DFT results

compound & space group & functional & calculated band gap [eV] & expt. \\
\hline
Ac2PdTe4 & No. 123 & HSE06 & 0.29 & - \\
K2Fe2Cr3O9 & P2 & r²SCAN+U & 0.00 & - \\
Be4ReN5 & No. 82 & HSE06 & 3.16 & - \\
Al2BAs3 & Cc & HSEsol & 1.44 & - \\
FeCr2Br6 & Pnnm & r²SCAN+U+rVV10 & 1.39 & - \\
K3InAs2 & Ibam & HSE06 & 1.29 & - \\
rock-salt CaS & Fm-3m & an optimally tuned hybrid & 4.21 & band gap 4.41 eV \\
BaFeSi & No. 11 & r2SCAN & 0.00 & - \\